Calculated properties

The reaction N-HfCl3* + N2H4 → N-HfCl2(NHNH2)* + HCl (co-reactant's ligand exchange; following N-H* + HfCl4 → N-HfCl3* + HCl; the grafted Hf is bonded to one N and three NH2 of the surface) on β-Si₃N₄ (0001) surface with NH₂ and NH densities of 6.0 and 6.0 nm⁻², respectively (surface supercell of 1.50 nm²) was studied in r2SCAN+rVV10, where its d_Hf-N (new bond, final state) equals 2.13 Å.